{"formula": "TS2 for Si–N bond cleavage in Si(NH₂)(OH)₂–N(SiH₃)₂ (silicon nitride cluster model) by OH⁻ in water", "case": "3 further explicit waters, etchant at 1 mol/L, associative path; at this point: H transfer", "xc": "B3LYP-D4/C-PCM", "Si-N bond distance (bond to the leaving group) [angstrom]": 1.781, "imaginary frequency (absolute value) [cm⁻¹]": 930}
{"formula": "TS3 (Si–N bond cleavage, Si nitride model cluster Si(NHSiH₃)₂F-NHSiH₃, aqueous NH₂O⁻ etchant)", "case": "3 further explicit waters, etchant at 1 mol/L, associative path; at this point: Si-N breaks", "xc": "B3LYP-D4/C-PCM", "Si-N bond distance (bond to the leaving group) [angstrom]": 2.667, "imaginary frequency (absolute value) [cm⁻¹]": 84}
{"formula": "TS1 of Si(OH)₃-NHSiH₃ + H2O (silicon nitride cluster model, Si–N cleavage, H₂SO₄-assisted, aq.)", "case": "3 further explicit waters, etchant at 1 mol/L, its parts already together, associative path; at this point: Si-O forms", "xc": "B3LYP-D4/C-PCM", "Si-N bond distance (bond to the leaving group) [angstrom]": 1.873, "imaginary frequency (absolute value) [cm⁻¹]": 134, "length of the forming Si–O bond [angstrom]": 2.328, "angle between the incoming and leaving groups at the reaction center [°]": 178}
{"formula": "the intermediate in the aqueous cleavage of the Si-N bond of Si(OH)3-NHCH3 (a cluster model of SiCN) by acid hydrolysis with H3O⁺", "case": "3 further explicit waters, etchant at 1 mol/L, associative path; at this point: adduct", "xc": "B3LYP-D4/C-PCM", "Si-N bond distance (bond to the leaving group) [angstrom]": 1.928}
{"formula": "second activated complex formed as HCl breaks the Si–N bond of Si(NH₂)₂(OH)–NHSiH₃ (a cluster mimicking silicon nitride) in aqueous medium", "case": "3 further explicit waters, etchant at 1 mol/L, its parts already together, associative path; at this point: 3 H transfers", "xc": "B3LYP-D4/C-PCM", "Si-N bond distance (bond to the leaving group) [angstrom]": 1.838, "imaginary frequency (absolute value) [cm⁻¹]": 704}
{"formula": "the product complex of the gas-phase reaction Si(CH3)3(N(CH3)2) + Si(NH2)(OSiH3)3 → Si(CH3)3(NHSi(OSiH3)3) + HN(CH3)2", "case": "singlet; second reactant: a molecular model of an amino group on oxide; surface modeled: silicon oxynitride", "xc": "ωB97X-D3(BJ)", "Si–N separation for the bond that undergoes scission in the reaction [angstrom]": 4.23, "Mayer bond order (MBO) of the Si–N bond cleaved during the reaction": 0.00, "H–N separation for the bond that undergoes scission in the reaction [angstrom]": 3.51, "Mayer bond order (MBO) of the H–N bond cleaved during the reaction": 0.00, "silicon–nitrogen distance for the bond that the reaction forms [angstrom]": 1.74, "Mayer bond order of the Si–N bond formed in the reaction": 1.03}
{"formula": "the first intermediate in the aqueous cleavage of the Si-N bond of Si(OH)2-NH in the ring Si(OH)2NH(SiH2NH)3 (a cluster model of silicon nitride) by HF2⁻", "case": "3 further explicit waters, etchant at 1 mol/L, associative path; at this point: adduct", "xc": "B3LYP-D4/C-PCM", "Si-N bond distance (bond to the leaving group) [angstrom]": 1.735, "interatomic distance between Si and F in the new bond [angstrom]": 1.815, "angle between the newly formed bond and the leaving-group bond [°]": 87}
{"formula": "third intermediate in the aqueous cleavage of the Si-N bond of Si(NHSiH3)F2-NHSiH3 (a cluster model of silicon nitride) by water", "case": "3 further explicit waters, in pure water, associative path; at this point: adduct", "xc": "B3LYP-D4/C-PCM", "Si-N bond distance (bond to the leaving group) [angstrom]": 2.017, "interatomic distance between Si and O in the new bond [angstrom]": 1.658, "angle between the newly formed bond and the leaving-group bond [°]": 85}
{"formula": "the fifth transition state in the aqueous cleavage of the Si-N bond of Si(NH2)F2-N(SiH3)2 (a cluster model of silicon nitride) by H3PO4", "case": "3 further explicit waters, etchant at 1 mol/L, associative path; at this point: H transfer", "xc": "B3LYP-D4/C-PCM", "Si-N bond distance (bond to the leaving group) [angstrom]": 1.963, "imaginary frequency (absolute value) [cm⁻¹]": 538}
{"formula": "TS3 for H₂SO₄-assisted Si–N hydrolysis of Si(OH)₃-N(SiH₃)₂ (Si3N4 cluster model) in water", "case": "3 further explicit waters, etchant at 1 mol/L, its parts already together, associative path; at this point: Si-N breaks", "xc": "B3LYP-D4/C-PCM", "Si-N bond distance (bond to the leaving group) [angstrom]": 2.354, "imaginary frequency (absolute value) [cm⁻¹]": 186}
{"formula": "transition state of the first step of aqueous silicon–nitrogen bond cleavage by H₃PO₄ in the silicon nitride model compound Si(NH₂)₂F–NHSiH₃", "case": "1 further explicit water, etchant at 1 mol/L, associative path; at this point: Si-O forms", "xc": "B3LYP-D4/C-PCM", "Si-N bond distance (bond to the leaving group) [angstrom]": 1.683, "imaginary frequency (absolute value) [cm⁻¹]": 35, "length of the forming Si–O bond [angstrom]": 2.816, "angle between the incoming and leaving groups at the reaction center [°]": 73}
{"formula": "TS2 for Si–N bond cleavage in Si(NHSiH₃)₂(NH₂)–NH₂ (silicon nitride cluster model) by OH⁻ in water", "case": "3 further explicit waters, etchant at 1 mol/L, associative path; at this point: H transfer", "xc": "B3LYP-D4/C-PCM", "Si-N bond distance (bond to the leaving group) [angstrom]": 1.911, "imaginary frequency (absolute value) [cm⁻¹]": 1016}
{"formula": "the second transition state in the aqueous cleavage of the Si-N bond of Si(OH)3-N(SiH3)2 (a cluster model of silicon nitride) by water (helped by H2PO4⁻)", "case": "3 further explicit waters, etchant at 1 mol/L, associative path; at this point: Si-N breaks and H transfer", "xc": "B3LYP-D4/C-PCM", "Si-N bond distance (bond to the leaving group) [angstrom]": 2.053, "imaginary frequency (absolute value) [cm⁻¹]": 543}
{"formula": "second intermediate in the aqueous cleavage of the Si-N bond of Si(OH)3-N(CH3)2 (a cluster model of SiCN) by water (helped by H3PO4)", "case": "3 further explicit waters, etchant at 1 mol/L, associative path; at this point: adduct", "xc": "B3LYP-D4/C-PCM", "Si-N bond distance (bond to the leaving group) [angstrom]": 2.040}
{"formula": "first intermediate in the aqueous cleavage of the Si-N bond of Si(NH2)3-N(CH3)SiH3 (a cluster model of SiCN) by F⁻", "case": "3 further explicit waters, etchant at 1 mol/L, associative path; at this point: adduct", "xc": "B3LYP-D4/C-PCM", "Si-N bond distance (bond to the leaving group) [angstrom]": 1.774, "interatomic distance between Si and F in the new bond [angstrom]": 1.827, "angle between the newly formed bond and the leaving-group bond [°]": 85}
{"formula": "fifth transition state in the aqueous cleavage of the Si-N bond of Si(NH2)F2-NH2 (a cluster model of silicon nitride) by F⁻", "case": "3 further explicit waters, etchant at 1 mol/L, associative path; at this point: H transfer", "xc": "B3LYP-D4/C-PCM", "Si-N bond distance (bond to the leaving group) [angstrom]": 1.983, "imaginary frequency (absolute value) [cm⁻¹]": 950}
{"formula": "first Si-N cleavage intermediate (silicon nitride cluster model Si(NH₂)₃-NHSi(OH)₃, etching species OH⁻, aqueous)", "case": "3 further explicit waters, etchant at 1 mol/L, associative path; at this point: adduct", "xc": "B3LYP-D4/C-PCM", "Si-N bond distance (bond to the leaving group) [angstrom]": 1.785, "interatomic distance between Si and O in the new bond [angstrom]": 1.836, "angle between the newly formed bond and the leaving-group bond [°]": 88}
{"formula": "third transition state in the aqueous cleavage of the Si-N bond of Si(OH)3-NH2 (a cluster model of silicon nitride) by acid hydrolysis with H3O⁺", "case": "4 further explicit waters, etchant at 1 mol/L, associative path; at this point: Si-N breaks", "xc": "B3LYP-D4/C-PCM", "Si-N bond distance (bond to the leaving group) [angstrom]": 2.579, "imaginary frequency (absolute value) [cm⁻¹]": 116}
{"formula": "sixth intermediate in the aqueous cleavage of the Si-N bond of SiF2-NH in the ring SiF2NH(SiH2NH)2 (a cluster model of silicon nitride) by acid hydrolysis with H3O⁺", "case": "3 further explicit waters, etchant at 1 mol/L, associative path; at this point: adduct", "xc": "B3LYP-D4/C-PCM", "Si-N bond distance (bond to the leaving group) [angstrom]": 1.965}
{"formula": "transition state of the first step of aqueous silicon–nitrogen bond cleavage by H₂SO₄ in the silicon nitride model compound SiF₃–NHSiH₃", "case": "3 further explicit waters, etchant at 1 mol/L, its parts already together, associative path; at this point: Si-O forms", "xc": "B3LYP-D4/C-PCM", "Si-N bond distance (bond to the leaving group) [angstrom]": 1.703, "imaginary frequency (absolute value) [cm⁻¹]": 128, "length of the forming Si–O bond [angstrom]": 2.271, "angle between the incoming and leaving groups at the reaction center [°]": 80}
{"formula": "third intermediate in the aqueous cleavage of the Si-N bond of Si(NH2)2F-NHSiH3 (a cluster model of silicon nitride) by HF with H3PO4", "case": "3 further explicit waters, etchant at 1 mol/L, its parts already together, associative path; at this point: adduct", "xc": "B3LYP-D4/C-PCM", "Si-N bond distance (bond to the leaving group) [angstrom]": 1.800, "interatomic distance between Si and O in the new bond [angstrom]": 1.865, "angle between the newly formed bond and the leaving-group bond [°]": 88}
{"formula": "transition state 2 for aqueous-phase rupture of the Si–N bond by H₂O with H₃PO₄ assistance in a Si(OH)₃-NH₂ cluster representing silicon nitride", "case": "3 further explicit waters, etchant at 1 mol/L, associative path; at this point: H transfer", "xc": "B3LYP-D4/C-PCM", "Si-N bond distance (bond to the leaving group) [angstrom]": 1.964, "imaginary frequency (absolute value) [cm⁻¹]": 639}
{"formula": "second transition state in the aqueous cleavage of the Si-N bond of Si(OH)2-NH in the ring Si(OH)2NH(SiH2NH)3 (a cluster model of silicon nitride) by water", "case": "3 further explicit waters, in pure water, associative path; at this point: 3 H transfers", "xc": "B3LYP-D4/C-PCM", "Si-N bond distance (bond to the leaving group) [angstrom]": 1.765, "imaginary frequency (absolute value) [cm⁻¹]": 556}
{"formula": "transition state of the gas-phase reaction Si(CH3)3(NHSi(CH3)3) + HOSiH2OSiH2OH → Si(CH3)3(OSiH2OSiH2OH) + Si(CH3)3(NH2)", "case": "singlet path; second reactant: a molecular model of a pair of neighbouring silanols; surface modeled: silica", "xc": "ωB97X-D3(BJ)", "r_Si–N (breaking bond) [angstrom]": 1.89, "Si-N Mayer bond order (breaking bond)": 0.78, "r_H–O (breaking bond) [angstrom]": 1.75, "H-O Mayer bond order (breaking bond)": 0.08, "length of the forming Si–O bond [angstrom]": 2.30, "Mayer bond index for the forming Si-O bond": 0.29}
{"formula": "second transition state in the aqueous cleavage of the Si-N bond of Si(NHSiH3)2(NH2)-NHSiH3 (a cluster model of silicon nitride) by acid hydrolysis with H3O⁺", "case": "3 further explicit waters, etchant at 1 mol/L, associative path; at this point: H transfer", "xc": "B3LYP-D4/C-PCM", "Si-N bond distance (bond to the leaving group) [angstrom]": 1.758, "imaginary frequency (absolute value) [cm⁻¹]": 486}
{"formula": "first transition state in the aqueous cleavage of the Si-N bond of Si(NH2)2-NH in the ring Si(NH2)2NH(SiH2NH)2 (a cluster model of silicon nitride) by HF2⁻", "case": "3 further explicit waters, etchant at 1 mol/L, associative path; at this point: Si-F forms", "xc": "B3LYP-D4/C-PCM", "Si-N bond distance (bond to the leaving group) [angstrom]": 1.742, "imaginary frequency (absolute value) [cm⁻¹]": 131, "length of the forming Si–F bond [angstrom]": 2.353, "angle between the incoming and leaving groups at the reaction center [°]": 176}
{"formula": "gaseous Si(NMe2)4", "xc": "PBE0-D3(BJ)", "r(Si-N) between the central atom and the ligand [angstrom]": 1.720, "q_IAO of the central Si [e]": 1.48, "QTAIM charge on the central Si [e]": 3.15}
{"formula": "transition state of the gas-phase reaction HN(CH3)2 + SiH(NH2)3 → H2 + Si(NH2)3(N(CH3)2)", "case": "singlet path; second reactant: a molecular model of a hydride on nitride; surface modeled: silicon nitride", "xc": "ωB97X-D3(BJ)", "length of the forming Si–N bond [angstrom]": 1.87, "Mayer bond index for the forming Si-N bond": 0.69}
{"formula": "second transition state in the aqueous cleavage of the Si-N bond of Si(OH)3-NH2 (a cluster model of silicon nitride) by acid hydrolysis with H3O⁺", "case": "2 further explicit waters, etchant at 1 mol/L, associative path; at this point: Si-N breaks and 4 H transfers", "xc": "B3LYP-D4/C-PCM", "Si-N bond distance (bond to the leaving group) [angstrom]": 2.694, "imaginary frequency (absolute value) [cm⁻¹]": 113}
{"formula": "first transition state in the aqueous cleavage of the Si-N bond of Si(OH)3-N(SiH3)2 (a cluster model of silicon nitride) by water (helped by NH4⁺)", "case": "3 further explicit waters, etchant at 1 mol/L, associative path; at this point: Si-O forms and H transfer", "xc": "B3LYP-D4/C-PCM", "Si-N bond distance (bond to the leaving group) [angstrom]": 1.970, "imaginary frequency (absolute value) [cm⁻¹]": 742, "length of the forming Si–O bond [angstrom]": 2.014, "angle between the incoming and leaving groups at the reaction center [°]": 176}
{"formula": "the third transition state in the aqueous cleavage of the Si-N bond of Si(NH2)2F-NHSiH3 (a cluster model of silicon nitride) by water", "case": "1 further explicit water, in pure water, associative path; at this point: H transfer", "xc": "B3LYP-D4/C-PCM", "Si-N bond distance (bond to the leaving group) [angstrom]": 1.979, "imaginary frequency (absolute value) [cm⁻¹]": 74}
{"formula": "the first transition state in the aqueous cleavage of the Si-N bond of Si(NH2)3-N(SiH3)2 (a cluster model of silicon nitride) by water (helped by ethylenediamine)", "case": "3 further explicit waters, etchant at 1 mol/L, associative path; at this point: Si-O forms and H transfer", "xc": "B3LYP-D4/C-PCM", "Si-N bond distance (bond to the leaving group) [angstrom]": 1.791, "imaginary frequency (absolute value) [cm⁻¹]": 855, "length of the forming Si–O bond [angstrom]": 1.895, "angle between the incoming and leaving groups at the reaction center [°]": 87}